Formula  Case  Functional  Remark  Result
surface reaction H2O_ads → OH_ads + H_ads on Ru(0001) with 2.9 × 10¹⁴ cm⁻² of preadsorbed PF3  A = 1.02 nm²  harmonic transition-state theory on RPBE//rev-vdW-DF2  any barrier to entering the layer is left out  log10 of the probability of reaction per impinging gas molecule at 300 °C, provided the layer does not block it -9.1
the reaction Ru(acac)2(CO)2* → Ru(CH3C(O)CC(CH3)O)(acac)(CO)2* + H* on Al-terminated RuAl(100) precovered with 2.5 CH3 per nm²  1.61 nm² cell, acac: acetylacetonate  harmonic transition-state theory on r2SCAN+rVV10//rev-vdW-DF2  the same calculation in rev-vdW-DF2 missed its lab check on clean surfaces' barriers; the barrier may be far too high, as the path may not begin at the reactant's lowest pose; any barrier to entering the layer is left out; may be too fast, as any rise to the separated fragments isn't counted  log10 of the probability of reaction per impinging gas molecule at 300 °C, provided the layer does not block it 0.0
the reaction CH3CH2I* → CH3CHI* + H* on Mo(110) precovered with 10.7 O per nm²  1.12 nm² cell  harmonic transition-state theory on rev-vdW-DF2  this method missed its lab check on clean surfaces' barriers; the layer has a lower arrangement that the search missed; the layer rearranges into a higher form than its reference, and a lower one may exist; any barrier to entering the layer is left out; further bonds break past the saddle  log10 of the probability of reaction per impinging gas molecule at 300 °C, provided the layer does not block it -2.8
elementary step CH3OH* → CH3O* + H* on the Ir(111) surface precovered by 2.5 Me-amd nm⁻²  1.61 nm² cell, Me-amd: N,N'-dimethylacetamidinate  harmonic transition-state theory on RPBE//rev-vdW-DF2  any barrier to entering the layer is left out  log10 of the probability of reaction per impinging gas molecule at 300 °C, provided the layer does not block it -10.7
the reaction SiH2I2* → SiH2I* + I* on Ru/Si-terminated CsCl-type RuSi(110) precovered with 14.4 Si per nm²  0.97 nm² cell  harmonic transition-state theory on RPBE//rev-vdW-DF2  -  log10 of the reactive sticking coefficient at 300 °C -14.2
the reaction SiH2I2* → SiH2I* + I* on Si-terminated NiSi2(111) precovered with 1.7 PF3 per nm²  1.15 nm² cell  harmonic transition-state theory on r2SCAN+rVV10//rev-vdW-DF2  the same calculation in rev-vdW-DF2 missed its lab check on clean surfaces' barriers; any barrier to entering the layer is left out; only an estimate, as no saddle converged  log10 of the probability of reaction per impinging gas molecule at 300 °C, provided the layer does not block it -1.2
HCHO* → CH2* + O* on Rh(111) at a MeCp precoverage of 1.9 nm⁻²  A = 1.57 nm²  harmonic transition-state theory on optB88-vdW//rev-vdW-DF2  the same calculation in rev-vdW-DF2 missed its lab check on clean surfaces' barriers; any barrier to entering the layer is left out  log10 of the probability of reaction per impinging gas molecule at 300 °C, provided the layer does not block it -3.4
reaction Ti(CH3)2Cp2* → Ti(cyclo[CCHCHCHCH])(CH3)2(Cp)* + H* on Si-terminated C54-TiSi2(111) precovered with 8.8 Si per nm²  A = 1.82 nm²  harmonic transition-state theory on rev-vdW-DF2  this method missed its lab check on clean surfaces' barriers; the search may have missed a lower arrangement of the layer; may be too fast, as any rise to the separated fragments isn't counted  log10 of the reactive sticking coefficient at 300 °C -6.0
the reaction SiH2I2* → SiH2I* + I* on Si-terminated tetragonal MoSi2(112) precovered with 14.5 F per nm²  1.24 nm² cell  harmonic transition-state theory on r2SCAN+rVV10//rev-vdW-DF2  the same calculation in rev-vdW-DF2 missed its lab check on clean surfaces' barriers; the layer has a lower arrangement that the search missed; the surface itself rearranges; the layer rearranges into a higher form than its reference, and a lower one may exist; may include a further rebuilding of the surface; only an estimate, as no saddle converged  log10 of the probability of reaction per impinging gas molecule at 300 °C, provided the layer does not block it -46.6
reaction NiCp(NO)* → Ni(cyclo[CCHCHCHCH])(NO)* + H* on Al/Ni-terminated NiAl(110) precovered with 22.4 Ni per nm²  A = 0.94 nm²  harmonic transition-state theory on rev-vdW-DF2  this method missed its lab check on clean surfaces' barriers; the surface itself rearranges; the layer rearranges into a higher form than its reference, and a lower one may exist; may be too fast, as any rise to the separated fragments isn't counted  log10 of the reactive sticking coefficient at 300 °C 0.0
reaction Co(tmeda)Cl2* → Co(tmeda)Cl* + Cl* on Si-terminated CoSi2(111) precovered with 6.1 Co per nm²  1.49 nm² cell, tmeda: tetramethylethylenediamine  harmonic transition-state theory on r2SCAN+rVV10//rev-vdW-DF2  the same calculation in rev-vdW-DF2 missed its lab check on clean surfaces' barriers; the saddle has no imaginary mode on a rigid slab; may be too fast, as any rise to the separated fragments isn't counted  log10 of the reactive sticking coefficient at 300 °C 0.0
TaBr5* → TaBr4* + Br* on Cl-precovered, Si-terminated TaSi2(10-12) (7.9 Cl/nm²)  A = 1.53 nm²  harmonic transition-state theory on rev-vdW-DF2  this method missed its lab check on clean surfaces' barriers; the surface itself rearranges; counts from the reactant's rearranged layer; the top may be too high, as its layer is in a higher form than the reactant's; may include a further rebuilding of the surface; may be too fast, as any rise to the separated fragments isn't counted  log10 of the probability of reaction per impinging gas molecule at 300 °C, provided the layer does not block it -11.3
reaction Co(tmeda)Cl2* → CoCl2* + tmeda* on Co/Si-terminated CoSi(100) precovered with 14.1 Si per nm²  1.56 nm² cell, tmeda: tetramethylethylenediamine  harmonic transition-state theory on rev-vdW-DF2  this method missed its lab check on clean surfaces' barriers; the surface itself rearranges; a lower path, on which other bonds change too, may exist; only an estimate, as no saddle converged; may be too fast, as any rise to the separated fragments isn't counted; further bonds break past the saddle  log10 of the reactive sticking coefficient at 300 °C 0.0
the reaction Ti(CH3)Cl3* → TiCl3* + CH3* on Al-terminated Al3Ti(110) precovered with 7.1 CH3 per nm²  1.4 nm² cell  harmonic transition-state theory on RPBE//rev-vdW-DF2  the layer has a lower arrangement that the search missed; the saddle has no imaginary mode on a rigid slab; the program warned about an electronic state; the search may have missed a lower arrangement of the layer; the layer is metastable; a lower path may have been missed; may be too fast, as any rise to the separated fragments isn't counted  log10 of the probability of reaction per impinging gas molecule at 300 °C, provided the layer does not block it -24.7
the reaction Ni(CH2CHCH2)(Cp)* → Ni(CH2CHCH)(Cp)* + H* on Ni-terminated δ-Ni2Si(100) (axes b < a < c) precovered with 7.6 H per nm²  1.05 nm² cell  harmonic transition-state theory on r2SCAN+rVV10//rev-vdW-DF2  the same calculation in rev-vdW-DF2 missed its lab check on clean surfaces' barriers; the barrier may be too high, as the path starts above the reactants' lowest state; the layer rearranges into a higher form than its reference, and a lower one may exist; may be too fast, as any rise to the separated fragments isn't counted  log10 of the probability of reaction per impinging gas molecule at 300 °C, provided the layer does not block it 0.0
the reaction Al(C2H5)3* → Al(C2H5)2* + C2H5* on Al-terminated Al3Ta(110) precovered with 2.9 N(CH3)2 per nm²  1.4 nm² cell  harmonic transition-state theory on rev-vdW-DF2  this method missed its lab check on clean surfaces' barriers; the layer rearranges into a higher form than its reference, and a lower one may exist; any barrier to entering the layer is left out; may be too fast, as any rise to the separated fragments isn't counted  log10 of the probability of reaction per impinging gas molecule at 300 °C, provided the layer does not block it -3.2